DFT results

r²SCAN predicts that Sc6Se8Ti (Fm-3m, No. 225) has a Bader partial charge averaged over Sc sites of 1.66 e, a Bader partial charge averaged over Ti sites of 1.39 e and a Bader partial charge averaged over Se sites of -1.42 e.